single Co adatom on a free-standing h-BN monolayer containing a single B vacancy, where it lands, in a periodic sheet of 71 atoms by r²SCAN+rVV10 => HOMO level, with the atom-side vacuum level as zero -5.40 eV, lowest unoccupied molecular orbital (LUMO) energy with respect to the vacuum on the atom's side of the sheet -3.31 eV
one Mo atom on free-standing monolayer h-BN with a V_B + 3 O complex (single B vacancy, 3 rim atoms replaced by O), where it lands, in a periodic sheet of 71 atoms by HSE06+rVV10 on r²SCAN+rVV10 geometries => HOMO level, with the atom-side vacuum level as zero -4.08 eV, lowest unoccupied molecular orbital (LUMO) energy with respect to the vacuum on the atom's side of the sheet -1.73 eV